First-principles data

[rev-vdW-DF2] (101) surface of α-cristobalite SiO2 with 4.9 Q³ silanols/nm², band of the scissor of NH2 bonded to Hf (one mode per cell) at the reacting site after the step O-HfBr3* + NH3 → O-HfBr2(NH2)* + HBr (earlier: HfBr4 binds at O-H and loses Br as HBr), 1.6 nm² supercell (remark: not checked against measurements; the product may have lower forms): IR intensity per cell with the field normal to the surface = 7.0 km/mol